Calculated properties

Formula & Symmetry & System & Theory & Remark & Energy of substitution [eV] \\
\hline
Ti8CN3 & Cmmm & O substituting for N (site 2 of 2), 1 in 6 & DFT-r2SCAN & doubtful: it includes the strain energy of another functional's geometry & -1.6 \\
Mo3 Na1 Se3 & P6_3/m & Li on the Na site (LiNa), 1 in every 4 substituted & DFT (LDA) & doubtful: it includes the strain energy of another functional's geometry & 0.3 \\
3C-SiC & F-43m & P substituting for C, 1 in 16 & DFT-PBEsol & - & 1.9 \\
Pt1 Se1 Te1 & P3m1 & Sb on the Te site (SbTe), 1 in every 9 substituted & DFT (LDA) & doubtful: it includes the strain energy of another functional's geometry & -0.1 \\
Ge1 Ni3 Pd3 Si2 & P3 & Bi on the Si site (BiSi) (next to 3 Ni and 6 Pd), 1 in every 6 substituted & DFT-PBE & - & 2.5 \\
MgZn2O3 & P3m1 & Fe substituting for Zn (site 2 of 4), 1 in 12 & DFT-PBEsol & - & 1.4 \\
GaAl3O6 & R3 & N substituting for O (site 1 of 2), 1 in 24 & SevenNet-l3i5 (machine-learned potential) & - & 5.4 \\
Hf3 P2 & Pnma & W on the Hf site (WHf) (site 1 of 3), 1 in every 24 substituted & DFT-r2SCAN & doubtful: it includes the strain energy of another functional's geometry & 2.2 \\